vapor-phase conversion of MoCl$_5$ and Si$_2$H$_6$ into MoHCl$_4$ and SiH$_3$SiH$_2$Cl by exchange of ligands
functional: CCSD(T)//ωB97X-D3(BJ)
remark: not checked against measurements
heat of reaction ΔH at 298 K: -27.8 kJ/mol

gas-phase reaction CH2CHCHCHCCH → CH2CCHCHCCH + H
functional: PBE0-D3(BJ)
ΔH$_{rxn}$ at 298 K: 379.2 kJ/mol
reaction entropy at 298 K and 1 bar: 123 J/(mol K)

the gas-phase reaction HfCl3(NEtMe) → HfHCl3 + MeN=CHMe
functional: ωB97M-V//PBE0-D3(BJ)
remark: not checked against measurements
heat of reaction at 298 K (ΔH, negative if exothermic): 207.7 kJ/mol
ΔG$_r$ at 298 K and 1 bar: 159 kJ/mol
ΔG$_r$ at 500 K and 1 bar: 123 kJ/mol
ΔG$_r$ at 700 K and 1 bar: 86 kJ/mol

gas-phase reaction MoOCl4 + Si(NH2)(OSiH3)3 → MoO(NH2)Cl3 + SiCl(OSiH3)3, second reactant: a molecular model of an amino group on oxide; surface modeled: silicon oxynitride
functional: PBE0-D3(BJ)//ωB97X-D3(BJ)
remark: not checked against measurements
heat of reaction ΔH at 298 K: -9.8 kJ/mol

gas-phase insertion WH2Cp2 + SiCl2 → WH(SiHCl2)Cp2
functional: r2SCAN-D4//ωB97X-D3(BJ)
remark: the same calculation in ωB97M-V missed its lab check on transition metals' reaction enthalpies
heat of reaction ΔH at 298 K: -214.3 kJ/mol

gas-phase reaction P(NMe2)3 + NH3 → P(NH2)(NMe2)2 + HNMe2
functional: ωB97M(2)//PBE0-D3(BJ)
remark: not checked against measurements
heat of reaction at 298 K (ΔH, negative if exothermic): 13.0 kJ/mol

gas-phase reaction Ta(NMe2)5 + H2 → TaH(NMe2)4 + HNMe2
functional: PBE0-D3(BJ)
remark: not checked against measurements
heat of reaction at 298 K (ΔH, negative if exothermic): 48.2 kJ/mol
reaction entropy at 298 K and 1 bar: 77 J/(mol K)

abstraction reaction Ga(CH$_3$)$_3$ + OH → Ga(CH$_2$)(CH$_3$)$_2$ + H$_2$O in the gas phase
functional: r2SCAN-D4//ωB97X-D3(BJ)
heat of reaction ΔH at 298 K: -80.6 kJ/mol

vapor-phase conversion of PtF$_6$ and Si$_2$H$_6$ into PtHF$_5$ and SiH$_3$SiH$_2$F by exchange of ligands
functional: PBE0-D3(BJ)//ωB97X-D3(BJ)
remark: not checked against measurements; a species has a lower, rearranged form; strong spin-orbit coupling is left out
heat of reaction ΔH at 298 K: -209.6 kJ/mol

gas-phase reaction Ru(cymene)(tmm) → Ru(tmm) + cymene, cymene: p-cymene, tmm: trimethylenemethane
functional: optB88-vdW//PBE0-D3(BJ)
remark: not checked against measurements
ΔH$_{rxn}$ at 298 K: 297.6 kJ/mol

gas-phase reaction TeH(nPr) → TeH2 + propene
functional: ωB97M-V//PBE0-D3(BJ)
remark: not checked against measurements
heat of reaction at 298 K (ΔH, negative if exothermic): 81.6 kJ/mol
ΔG$_r$ at 298 K and 1 bar: 37 kJ/mol
ΔG$_r$ at 500 K and 1 bar: 6 kJ/mol
ΔG$_r$ at 700 K and 1 bar: -25 kJ/mol

gas-phase reaction Rh(hfac)(CO)2 → Rh(hfac)(CO) + CO, hfac: hexafluoroacetylacetonate
functional: ωB97M(2)//PBE0-D3(BJ)
remark: not checked against measurements
ΔH$_{rxn}$ at 298 K: 225.4 kJ/mol

gas-phase reaction Rh(hfac)(CO)2 → Rh(CO)2 + hfac, hfac: hexafluoroacetylacetonate
functional: r2SCAN+rVV10//PBE0-D3(BJ)
remark: not checked against measurements
ΔH$_{rxn}$ at 298 K: 440.6 kJ/mol

gas-phase reaction AlH2(Me-amd) → AlH + HMe-amd, HMe-amd: N,N'-dimethylacetamidine, Me-amd: N,N'-dimethylacetamidinate
functional: ωB97M(2)//PBE0-D3(BJ)
remark: not checked against measurements
ΔH$_{rxn}$ at 298 K: 303.6 kJ/mol

gas-phase reaction CH3CH(CH3)CH(CH3)CH3 → CH3CH(CH3)CHCH3 + CH3
functional: ωB97M(2)//PBE0-D3(BJ)
remark: not checked against measurements
ΔH$_{rxn}$ at 298 K: 369.6 kJ/mol

gas-phase protolysis WH2Cp2 + HCOOH → WH2(HCOO)Cp + CpH
functional: PBE0-D3(BJ)//ωB97X-D3(BJ)
remark: the same calculation in ωB97M-V missed its lab check on transition metals' reaction enthalpies
heat of reaction ΔH at 298 K: 152.8 kJ/mol

the gas-phase reaction Se(OEt)2 + H2O → Se(OH)(OEt) + EtOH
functional: r2SCAN-D4//PBE0-D3(BJ)
remark: not checked against measurements
heat of reaction at 298 K (ΔH, negative if exothermic): 15.5 kJ/mol

gas-phase reaction BMe2(NMe2) → BHMe2 + MeN=CH2
functional: r2SCAN-D4//PBE0-D3(BJ)
remark: not checked against measurements
heat of reaction at 298 K (ΔH, negative if exothermic): 229.6 kJ/mol

gas-phase oxidative addition CoCp(CO) + H2O → CoHCp(OH)(CO)
functional: PW6B95-D3(BJ)//ωB97X-D3(BJ)
remark: the same calculation in ωB97M-V missed its lab check on transition metals' reaction enthalpies
heat of reaction ΔH at 298 K: 66.2 kJ/mol

vapor-phase conversion of RhCl(CO)$_2$ and BH$_3$ into RhH(CO)$_2$ and BH$_2$Cl by exchange of ligands
functional: r2SCAN-D4//ωB97X-D3(BJ)
remark: not checked against measurements
heat of reaction ΔH at 298 K: -7.1 kJ/mol

the gas-phase reaction AlH2(tBu) → AlH3 + Me2C=CH2
functional: ωB97M-V//PBE0-D3(BJ)
remark: not checked against measurements
heat of reaction at 298 K (ΔH, negative if exothermic): 86.2 kJ/mol
ΔG$_r$ at 298 K and 1 bar: 46 kJ/mol
ΔG$_r$ at 500 K and 1 bar: 17 kJ/mol
ΔG$_r$ at 700 K and 1 bar: -11 kJ/mol

gas-phase reaction HfI4 + H2S → HfI3(SH) + HI
functional: r2SCAN-D4//PBE0-D3(BJ)
remark: not checked against measurements
heat of reaction at 298 K (ΔH, negative if exothermic): 47.8 kJ/mol

homogeneous gas-phase protolytic reaction between TiCl$_4$ and HCOOH producing Ti(HCOO)Cl$_3$ and HCl
functional: PBE0-D3(BJ)//ωB97X-D3(BJ)
remark: the same calculation in ωB97M-V missed its lab check on transition metals' reaction enthalpies
heat of reaction ΔH at 298 K: 25.4 kJ/mol

the gas-phase reaction Ni(PF3)4 → Ni(PF3)3 + PF3
functional: CCSD(T)//PBE0-D3(BJ)
remark: the same calculation in ωB97M-V missed its lab check
ΔH$_{rxn}$ at 298 K: 159.2 kJ/mol